{"formula": "IGZO", "sg": "P2/m", "case": "iridium at the gallium position, Ga and Zn ordered in rows, charge +3, spin 1/2, about Cs symmetry, nucleus: In with 6 O at 2.15 to 2.33 Å, 3.73 Å from the atom with the most spin", "xc": "DD-PBE0 on HSE06 geometries", "CQ(¹¹⁵In) [MHz]": 217, "spin-up minus spin-down electron count in the atom's Voronoi cell [electrons]": -0.001}
{"formula": "wurtzite-phase Ga0.67Sc0.33N (0001) layer between two grounded N-terminated MoN (0001) contacts", "case": "8 cation layers thick, ordered alloy with zigzag minority-cation chains, NiAs-type MoN strained to match the film, abrupt interfaces, single domain", "xc": "r2SCAN+rVV10", "remark": "not checked against measurements", "bulk-averaged out-of-plane polar cation–anion offset Δz_bulk [Å]": 0.58}
{"formula": "MoBr4(ads) → MoBr3(ads) + Br(ads) on Mo(110) at a N precoverage of 8.0 nm⁻²", "case": "slab area 1.12 × 10⁻¹⁴ cm² per cell", "xc": "rev-vdW-DF2", "remark": "this method missed its lab check on clean surfaces' barriers; the saddle has no imaginary mode on a rigid slab; the layer rearranges into a higher form than its reference, and a lower one may exist", "transition-state energy relative to the gas-phase reactant [eV]": -3.08}
{"formula": "reaction Ru(acac)3* → Ru(CH3C(O)CHC(CH2)O)(acac)2* + H* on Ru(0001) precovered with 12.6 Si per nm²", "case": "1.59 nm² cell, acac: acetylacetonate", "xc": "harmonic transition-state theory on RPBE//rev-vdW-DF2", "remark": "the layer has a lower arrangement that the search missed; the barrier may be far too high, as the path may not begin at the reactant's lowest pose; the surface itself rearranges; the layer rearranges into a lower form than its reference; the search may have missed a lower arrangement of the layer; only an estimate, as no saddle converged; may be too fast, as any rise to the separated fragments isn't counted", "log10 of the reactive sticking probability at 300 °C": -24.7}
{"formula": "ZrF4(100) in the β phase", "case": "reaction Zr(NMe2)* + 3 F* → Zr vacancy + ZrF3(NMe2)(g) at a top Zr atom (originally bonded to 6 F), periodic surface cell, 1.54 nm² in area", "xc": "HSE06-D3(BJ)//r2SCAN+rVV10", "remark": "not checked against measurements", "energy change on desorption of the etch product [eV]": 3.60}
{"formula": "glassy HfO2", "case": "reaction Hf-O + H2O → Hf-OH + H-O of one molecule with one Hf-O bond, breaking one 2.08 Å bond, chosen for its low saddle-point energy, between an attacked Hf with 6 O ligands and a leaving O linking 3 Hf at 106° and 147° to the bond", "xc": "PBE0-D3(BJ) on r2SCAN+rVV10 geometries", "remark": "barely checked against measurements; a learned potential made the glass; other bonds change too; probably about 0.2 eV too low, to judge by coupled cluster on molecules; the search is unsure in glasses with a metal; the attacked bond doesn't fully break", "transition state energy ETS (referenced to the free gas and pristine glass) [eV]": -0.70, "transition-state energy above the molecule's lowest state beside the bond [eV]": 0.50}
{"formula": "Si(100)-(2×1), with one Cl on each dimer atom", "case": "C atom (in C6H10; bonded to 2 C, and to Cl of the surface) of reacted 3-hexyne (turned into C6H10Cl (with Cl from the slab, on Si)), coverage 0.85 per nm²", "xc": "r2SCAN ΔSCF on r2SCAN+rVV10 geometries", "remark": "other products may be lower", "binding energy Eb of the carbon 1s level with respect to the vacuum level of the surface without adsorbates (calibrated to one measured line) [eV]": 290.77}
{"formula": "freestanding (111)-oriented ZrO2 thin film 5 cation layers thick, cut from the ferroelectric orthorhombic Pca2_1 phase", "case": "polar axis ∥ c, double-sided HF adsorption at 1 per 46 Å² per face", "xc": "one-shot HSE06 on r2SCAN+rVV10 orbitals and geometries", "remark": "this method missed its lab check; it may have no barrier to the lower form; sensitive to the arrangement of H; only metastable; the k-mesh can miss a band edge", "E_vac − E_VBM(bulk) at the positive polar surface [eV]": 7.82, "ionization energy from the bulk VBM at the negative polar surface [eV]": 9.31}
{"formula": "alpha-quartz silicon dioxide", "sg": "P3221", "case": "vanadium at the silicon position, overall spin moment 0 μB when the defect charge is +1, 1 μB when it is 0", "xc": "HISS", "remark": "this method missed its lab check", "(+/0) charge transition level above the VBM [eV]": 3.07, "(+/0) charge transition level below the CBM [eV]": 5.91}
{"formula": "the aqueous cleavage of the Si-O bond of SiF3-OSiH3 (a cluster model of SiO2) by two HF", "case": "3 further explicit waters, etchant at 1 mol/L, its parts already together, associative path", "xc": "PBE0-D3(BJ)/SMD//B3LYP-D4", "remark": "this method missed its lab check", "complexation free energy at 25 °C (reactant complex minus separated reactants) [kJ/mol]": 26.0, "G_rel of the Si–F bond-forming, H-transfer transition state TS1 (25 °C, zero at separated reactants) [kJ/mol]": 30.3, "relative free energy ΔG of the adduct IM1 at 25 °C (separated reactants taken as zero) [kJ/mol]": 13.6, "free energy of the second transition state (Si-F bond formation with 2 hydrogen transfers) with respect to the isolated reactants at 25 °C [kJ/mol]": 39.5, "Gibbs energy ΔG of the 2nd intermediate (addition complex) relative to the infinitely separated reactants at 25 °C [kJ/mol]": 3.5, "ΔG(TS3, Si–O cleavage + H transfer) vs. separated reactants at 25 °C [kJ/mol]": 22.4}
{"formula": "elementary step cyclo[C(CH2CH3)(O)CHCHCHCH]* + O* -> cyclo[C(CH2CH3)(O)CHCCHCH]* + OH* on the Ir(211) surface", "xc": "RPBE//rev-vdW-DF2", "activation energy relative to the separately adsorbed reactants [eV]": 2.31}
{"formula": "glassy Si4O5N2", "case": "reaction Si-N + H2O → Si-OH + H-N of one molecule with one Si-N bond, one bond picked for low TS energy, r = 1.75 Å, attacked Si coordination: 2 O + 2 N, leaving N coordination: 3 Si (115°, 129° to the bond)", "xc": "r2SCAN+rVV10", "remark": "a learned potential made the glass; the attacked bond doesn't fully break", "change in zero-point energy from the isolated gas molecule and empty glass to the transition state [eV]": 0.00, "ΔZPE of reaction (vs. free molecule + bare glass) [eV]": 0.14}
{"formula": "wurtzite-phase GaN (0001) layer between two grounded Ti-terminated TiB2 (0001) contacts", "case": "tFE = 8 cation layers, TiB2 (AlB2 type) strained to match the FE, single domain, abrupt metal/FE interfaces", "xc": "LDA on r2SCAN+rVV10 geometries", "remark": "the same calculation in HSE06 missed its lab check; the electrode is strained by up to 5.2%; carriers spilled into the film in r2SCAN+rVV10, so barriers and fields reflect a pinned band edge, not the interface; in GaN, electron barriers came out too high and hole barriers too low", "electron barrier Φe at the interface with negative bound polarization charge [eV]": -0.11, "electron Schottky barrier height with polarization pointing toward the interface [eV]": 0.73, "depth of the valence-band maximum below the electrode Fermi level (P away from the interface) [eV]": 2.06, "hole SBH at the interface on the head side of the polarization vector [eV]": 1.23}
{"formula": "C2HF3 + F⁻ channel of DEA to gaseous CHF2CF2", "case": "parent molecule: 1,1,2,2-tetrafluoroethyl radical", "xc": "ωB97M-V//ωB97X-D3(BJ)", "remark": "not checked against measurements", "thermochemical threshold at 0 K [eV]": -0.81}
{"formula": "clean (111) surface of copper", "case": "reaction OctSH → SH* + C8H17* (OctSH = 1-octanethiol), 1.48 nm² of surface per supercell", "xc": "rev-vdW-DF2//r2SCAN+rVV10", "remark": "not checked against measurements", "reaction energy to the adsorbed products, relative to the separated reactants [eV]": -1.10}
{"formula": "2H-WS2 (P63/mmc) doped on the S site to Br/(Br + S) = 6.25% (2.3×10²¹ cm⁻³)", "case": "bulk layered structure, periodically repeated neutral impurities, r2SCAN+rVV10 lattice of the pure host, spin-orbit coupling not included", "xc": "r2SCAN on r2SCAN+rVV10 geometries", "remark": "not checked against measurements; the sampled k-points may miss some valleys", "EF relative to the CB edge (undoped host, equal number of excess electrons, jellium countercharge) [eV]": 0.271}